We ran HSE06 hybrid DFT on Va_I⁰ (1-fold site) in triclinic MnI₄ in P1̄ (30-atom supercell) and found that its calculated energy separation between the highest filled and lowest empty states is 0.016 eV, its net spin magnetization integrated over the cell is 19 μ_B and its largest on-site spin moment is 4.224 μ_B.
We ran DFT-LDA on orthorhombic ordered Cs₀.₂Rb₀.₈Br(001) in Immm (12.2 Å thick) and found that its valence band maximum below the vacuum level is 5.55 eV.